* the aqueous cleavage of the B-O bond of B(OH)2-OSi(OH)3 (a cluster model of borosilicate glass) by NH2O⁻, 3 further explicit waters, etchant at 1 mol/L, associative path: PBE0-D3(BJ)/SMD//B3LYP-D4 (remark: this method missed its lab check; the change with temperature is unreliable) log10 of the Eyring rate per bond in s⁻¹ (80 °C, 1 mol/L of etchant) 5.4
* the aqueous oxidation of the Si-Ge bond of Si(GeH3)(OH)2-GeH3 (a cluster model of SiGe) by HO2⁻, 3 further explicit waters, etchant at 1 mol/L, multistep oxidation: DLPNO-CCSD(T)/CBS//B3LYP-D4 plus ωB97M-V/SMD solvation (remark: this method missed its lab check; the change with temperature is unreliable; ωB97M-V's barriers for Ge and SiGe are far above those from measured etch rates) log10 of the Eyring rate per bond in s⁻¹ (80 °C, 1 mol/L of etchant) 6.7
* the aqueous cleavage of the Zn-O bond of Zn(OH)(H2O)2-OGa(OH)2(H2O) (a cluster model of an oxide of In, Ga, Zn or Sn, such as IGZO or ITO) by HF, 3 further explicit waters, etchant at 1 mol/L, a path on which the metal first binds the new group: ωB97M-V/C-PCM//B3LYP-D4 (remark: this method missed its lab check; the change with temperature is unreliable; the metal has fewer neighbors than in many solids, so may react far more easily than its film; the metal may hold too few waters; ωB97M-V's barriers on metals are below measured ones; forms with a further bridge, which can be much lower, were left out) log10 of the Eyring rate per bond in s⁻¹ (80 °C, 1 mol/L of etchant) 10.0
* reaction in which HO2⁻ in water oxidizes the silicon–silicon bond of the Si model cluster Si(OH)3-SiH3, 1 M etchant solution, multistep oxidation mechanism, no additional H₂O modeled explicitly: LC-ωPBE-D3(BJ)/SMD//B3LYP-D4 (remark: this method missed its lab check; the change with temperature is unreliable; with so few waters the separated reactants lie too high, so the etchant seems too reactive) log10 of the Eyring rate per bond in s⁻¹ (80 °C, 1 mol/L of etchant) 6.2
* the aqueous cleavage of the Hf-O bond of Hf(OH)3-OTi(OH)3 (a cluster model of doped or mixed HfO2) by H2O2 (keeping its O-O bond), 3 further explicit waters, etchant at 1 mol/L, a path on which the metal first binds the new group: PBE0-D3(BJ)/SMD//B3LYP-D4 (remark: this method missed its lab check; the change with temperature is unreliable; the metal has fewer neighbors than in many solids, so may react far more easily than its film; the metal may hold too few waters; ωB97M-V's barriers on metals are below measured ones; forms with a further bridge, which can be much lower, were left out) log10 of the Eyring rate per bond in s⁻¹ (80 °C, 1 mol/L of etchant) 3.3
* aqueous cleavage of the Si-N bond of Si(SiH3)(NH2)2-NHSiH3 (a cluster model of silicon-rich nitride) by acid hydrolysis with H3O⁺, with 3 extra explicit water molecules and 1 M etchant, via an associative route: ωB97M-V/C-PCM//B3LYP-D4 (remark: this method missed its lab check; the change with temperature is unreliable; probably overstates the barrier, as another protonated group would leave first; ωB97M-V's Si-N barriers are far below those from measured etch rates) log10 of the Eyring rate per bond in s⁻¹ (80 °C, 1 mol/L of etchant) 2.8, log10 of the Eyring rate per bond in s⁻¹ (160 °C, 1 mol/L of etchant) 4.4
* Si–Si bond scission in Si(SiH3)2(OH)-SiH3 (Si cluster model) by aqueous HF in the presence of HCl, 3 additional explicit water molecules, 1 M preassociated etchant, associative pathway: PBE0-D3(BJ)/SMD//B3LYP-D4 (remark: this method missed its lab check; the change with temperature is unreliable) log10 of the Eyring rate per bond in s⁻¹ (80 °C, 1 mol/L of preassociated etchant) -6.7
* NH3-promoted aqueous-phase hydrolysis of the Zr-O linkage in the Zr(OH)3-OZr(OH)3 cluster representing ZrO2, 3 extra explicit H2O, [etchant] = 1 M, hydrolysis pathway: r²SCAN-D4/SMD//B3LYP-D4 (remark: this method missed its lab check; the change with temperature is unreliable; rough, as its top isn't a saddle; the metal has fewer neighbors than in many solids, so may react far more easily than its film; the metal may hold too few waters; ωB97M-V's barriers on metals are below measured ones; forms with a further bridge, which can be much lower, were left out) log10 of the Eyring rate per bond in s⁻¹ (80 °C, 1 mol/L of etchant) 7.0
* aqueous cleavage of the Ge-Ge bond of GeH2(GeH3)-GeH3 (a cluster model of germanium) by two HF, direct mechanism with no adduct intermediate, 3 additional explicit waters, preformed etchant complex at 1 mol/L: ωB97M-V/C-PCM//B3LYP-D4 (remark: this method missed its lab check; the change with temperature is unreliable; ωB97M-V's barriers for Ge and SiGe are far above those from measured etch rates) log10 of the Eyring rate per bond in s⁻¹ (80 °C, 1 mol/L of preassociated etchant) -15.2
* Si(OH)2F–OSi(OH)3 + H3O⁺(aq) (Si–O acid hydrolysis, SiO2 cluster model), with 3 extra explicit water molecules and 1 M etchant, via an associative route: r²SCAN-D4/SMD//B3LYP-D4 (remark: this method missed its lab check; the change with temperature is unreliable; probably too high, as the hydronium must stay beside the bond) log10 of the Eyring rate per bond in s⁻¹ (80 °C, 1 mol/L of etchant) 0.5, log10 of the Eyring rate per bond in s⁻¹ (160 °C, 1 mol/L of etchant) 0.6
* the aqueous cleavage of the Si-Si bond of Si(OH)3-SiH3 (a cluster model of silicon) by water, no further explicit waters, etchant at 1 mol/L, direct path with no adduct: PBE0-D3(BJ)/SMD//B3LYP-D4 (remark: this method missed its lab check; the change with temperature is unreliable) log10 of the Eyring rate per bond in s⁻¹ (80 °C, in pure water) -9.8, log10 of the Eyring rate per bond in s⁻¹ (160 °C, in pure water) -6.4
* HF-induced splitting of Ge(SiH3)(OH)2-SiH3 (SiGe model cluster) at its Ge–Si bond with H3O⁺ as co-reactant under aqueous conditions, 3 additional explicit water molecules, 1 M preassociated etchant, associative pathway: r²SCAN-D4/SMD//B3LYP-D4 (remark: this method missed its lab check; the change with temperature is unreliable; ωB97M-V's barriers for Ge and SiGe are far above those from measured etch rates) log10 of the Eyring rate per bond in s⁻¹ (80 °C, 1 mol/L of preassociated etchant) -12.0
* aqueous cleavage of the Si-Si bond of Si(OSiH3)(SiH3)(OH)-SiH3 (a cluster model of silicon with oxygen) by HF2⁻, with 3 extra explicit water molecules and 1 M etchant, via an associative route: ωB97M-V/C-PCM//B3LYP-D4 (remark: this method missed its lab check; the change with temperature is unreliable) log10 of the Eyring rate per bond in s⁻¹ (80 °C, 1 mol/L of etchant) 4.0
* aqueous cleavage of the Si-Si bond of SiH3-SiH3 (a cluster model of silicon) by F⁻, with 3 extra explicit water molecules and 1 M etchant, via an associative route: ωB97M-V/C-PCM//B3LYP-D4 (remark: this method missed its lab check; the change with temperature is unreliable) log10 of the Eyring rate per bond in s⁻¹ (80 °C, 1 mol/L of etchant) -0.3
* the aqueous cleavage of the Si-Si bond of Si(SiH3)(NH2)(OH)-SiH3 (a cluster model of silicon with nitrogen) by water, 3 further explicit waters, in pure water, associative path: LC-ωPBE-D3(BJ)/SMD//B3LYP-D4 (remark: this method missed its lab check; the change with temperature is unreliable) log10 of the Eyring rate per bond in s⁻¹ (80 °C, in pure water) 1.5, log10 of the Eyring rate per bond in s⁻¹ (160 °C, in pure water) 1.9
* hydrolysis of the In–P bond in the InP cluster model In(OH)2(H2O)-PH2 by H2O in aqueous solution, hydrolytic cleavage in neat water with 3 additional explicit waters: r²SCAN-D4/SMD//B3LYP-D4 (remark: this method missed its lab check; the change with temperature is unreliable; rough, as its top isn't a saddle; the metal has fewer neighbors than in many solids, so may react far more easily than its film; the metal may hold too few waters; ωB97M-V's barriers on metals are below measured ones) log10 of the Eyring rate per bond in s⁻¹ (80 °C, in pure water) -3.0, log10 of the Eyring rate per bond in s⁻¹ (160 °C, in pure water) -1.4
* hydrolysis of the Ge–Sn bond in the GeSn cluster model GeH2(OH)-SnH3 by H2O in aqueous solution, extra explicit H2O: 3, medium: pure water, mechanism: direct with no adduct: ωB97M-V/C-PCM//B3LYP-D4 (remark: this method missed its lab check; the change with temperature is unreliable) log10 of the Eyring rate per bond in s⁻¹ (80 °C, in pure water) -6.8, log10 of the Eyring rate per bond in s⁻¹ (160 °C, in pure water) -4.7
* the aqueous cleavage of the Si-N bond of Si(NH2)3-NHCH3 (a cluster model of SiCN) by F⁻, 3 further explicit waters, etchant at 1 mol/L, associative path: LC-ωPBE-D3(BJ)/SMD//B3LYP-D4 (remark: this method missed its lab check; the change with temperature is unreliable; ωB97M-V's Si-N barriers are far below those from measured etch rates) log10 of the Eyring rate per bond in s⁻¹ (80 °C, 1 mol/L of etchant) -0.8
* aqueous cleavage of the Si-Cl bond of Si(OSiH3)2(OH)-Cl (a cluster model of SiO2 with leftover Cl) by water (helped by HF), with 3 extra explicit water molecules and 1 M etchant, via an associative route: r²SCAN-D4/SMD//B3LYP-D4 (remark: this method missed its lab check; the change with temperature is unreliable) log10 of the Eyring rate per bond in s⁻¹ (80 °C, 1 mol/L of etchant) 4.8
* Ge–H cleavage of GeH(GeH3)2-H by HF2⁻ (germanium cluster model, aqueous), no further explicit waters, etchant at 1 mol/L, direct path with no adduct: r²SCAN-D4/SMD//B3LYP-D4 (remark: this method missed its lab check; the change with temperature is unreliable; with so few waters the separated reactants lie too high, so the etchant seems too reactive; ωB97M-V's barriers for Ge and SiGe are far above those from measured etch rates) log10 of the Eyring rate per bond in s⁻¹ (80 °C, 1 mol/L of etchant) -4.5
* the aqueous oxidation of the Ge-Si bond of Ge(GeH3)2(OH)-SiH3 (a cluster model of SiGe) by HO2⁻, 3 further explicit waters, etchant at 1 mol/L, multistep oxidation: ωB97M-V/C-PCM//B3LYP-D4 (remark: this method missed its lab check; the change with temperature is unreliable; a lower path may exist; ωB97M-V's barriers for Ge and SiGe are far above those from measured etch rates) log10 of the Eyring rate per bond in s⁻¹ (80 °C, 1 mol/L of etchant) 7.2
* cleavage of the Si–Ge bond by aqueous F⁻ in the SiH2F-GeH3 cluster model of SiGe, with 3 extra explicit water molecules and 1 M etchant, via an associative route: DLPNO-CCSD(T)/CBS//B3LYP-D4 plus ωB97M-V/SMD solvation (remark: this method missed its lab check; the change with temperature is unreliable; ωB97M-V's barriers for Ge and SiGe are far above those from measured etch rates) log10 of the Eyring rate per bond in s⁻¹ (80 °C, 1 mol/L of etchant) 3.4
* silicon nitride wet-etch step in which H2O cleaves the Si-N bond of the model cluster Si(OH)3-NHSi(OH)3 in aqueous solution, neat H₂O, associative path, 3 added explicit H₂O: PBE0-D3(BJ)/SMD//B3LYP-D4 (remark: this method missed its lab check; the change with temperature is unreliable; ωB97M-V's Si-N barriers are far below those from measured etch rates) log10 of the Eyring rate per bond in s⁻¹ (80 °C, in pure water) 1.7, log10 of the Eyring rate per bond in s⁻¹ (160 °C, in pure water) 1.7
* aqueous cleavage of the Si-H bond of Si-H at a corner of a ten-atom cage cut from silicon and capped with H, as on a (111) face (a cluster model of silicon) by F⁻, with 3 extra explicit water molecules and 1 M etchant, via an associative route: r²SCAN-D4/SMD//B3LYP-D4 (remark: this method missed its lab check; the change with temperature is unreliable) log10 of the Eyring rate per bond in s⁻¹ (80 °C, 1 mol/L of etchant) -8.0
* the aqueous cleavage of the Si-O bond of SiH2(OSiH3)-OSiH3 (a cluster model of hydrogen silsesquioxane) by water (helped by H3PO4), 3 further explicit waters, etchant at 1 mol/L, associative path: ωB97M-V/C-PCM//B3LYP-D4 (remark: this method missed its lab check; the change with temperature is unreliable) log10 of the Eyring rate per bond in s⁻¹ (80 °C, 1 mol/L of etchant) -1.8, log10 of the Eyring rate per bond in s⁻¹ (160 °C, 1 mol/L of etchant) -1.0
* B–O bond cleavage in BF2-OSi(OH)3 (a borosilicate glass cluster model) by HF2⁻ in aqueous solution, with 3 extra explicit water molecules and 1 M etchant, via an associative route: PBE0-D3(BJ)/SMD//B3LYP-D4 (remark: this method missed its lab check; the change with temperature is unreliable; rough, as its top isn't a saddle; a lower path may exist) log10 of the Eyring rate per bond in s⁻¹ (80 °C, 1 mol/L of etchant) -3.3
* the aqueous cleavage of the Si-N bond of Si(OSiH3)2(OH)-NHSiH3 (a cluster model of silicon oxynitride) by acid hydrolysis with H3O⁺, 3 further explicit waters, etchant at 1 mol/L, associative path: ωB97M-V/C-PCM//B3LYP-D4 (remark: this method missed its lab check; the change with temperature is unreliable; ωB97M-V's Si-N barriers are far below those from measured etch rates) log10 of the Eyring rate per bond in s⁻¹ (80 °C, 1 mol/L of etchant) 4.7, log10 of the Eyring rate per bond in s⁻¹ (160 °C, 1 mol/L of etchant) 4.3
* the aqueous cleavage of the Si-N bond of Si(NH2)2F-NH2 (a cluster model of silicon nitride) by H3PO4, 3 further explicit waters, etchant at 1 mol/L, associative path: ωB97M-V/C-PCM//B3LYP-D4 (remark: this method missed its lab check; the change with temperature is unreliable; ωB97M-V's Si-N barriers are far below those from measured etch rates) log10 of the Eyring rate per bond in s⁻¹ (80 °C, 1 mol/L of etchant) 7.7, log10 of the Eyring rate per bond in s⁻¹ (160 °C, 1 mol/L of etchant) 8.2
* the aqueous oxidation of the Ge-Si bond of Ge(SiH3)(OH)2-SiH3 (a cluster model of SiGe) by H2SO5, 3 further explicit waters, etchant at 1 mol/L, its parts already together, multistep oxidation: ωB97M-V/C-PCM//B3LYP-D4 (remark: this method missed its lab check; the change with temperature is unreliable; a lower path may exist; ωB97M-V's barriers for Ge and SiGe are far above those from measured etch rates) log10 of the Eyring rate per bond in s⁻¹ (80 °C, 1 mol/L of preassociated etchant) -2.5, log10 of the Eyring rate per bond in s⁻¹ (130 °C, 1 mol/L of preassociated etchant) -1.8
* aqueous cleavage of the Si-O bond of Si(OH)3-OB(OH)3⁻ (a cluster model of borosilicate glass) by acid hydrolysis with H3O⁺, with 3 extra explicit water molecules and 1 M etchant, via an associative route: PBE0-D3(BJ)/SMD//B3LYP-D4 (remark: this method missed its lab check; the change with temperature is unreliable) log10 of the Eyring rate per bond in s⁻¹ (80 °C, 1 mol/L of etchant) 3.1, log10 of the Eyring rate per bond in s⁻¹ (160 °C, 1 mol/L of etchant) 4.2
* HCl-induced scission of the Si–O linkage of Si(OH)3-OH in the aqueous phase, 3 additional explicit water molecules, 1 M preassociated etchant, associative pathway: DLPNO-CCSD(T)/CBS//B3LYP-D4 plus ωB97M-V/SMD solvation (remark: this method missed its lab check; the change with temperature is unreliable) log10 of the Eyring rate per bond in s⁻¹ (80 °C, 1 mol/L of preassociated etchant) 1.1
* GeH2(SiH3)-SiH3 + NH4⁺/F⁻ (aqueous Ge–Si cleavage, SiGe cluster model), direct mechanism with no adduct intermediate, 3 additional explicit waters, preformed etchant complex at 1 mol/L: PBE0-D3(BJ)/SMD//B3LYP-D4 (remark: this method missed its lab check; the change with temperature is unreliable; ωB97M-V's barriers for Ge and SiGe are far above those from measured etch rates) log10 of the Eyring rate per bond in s⁻¹ (80 °C, 1 mol/L of preassociated etchant) -14.4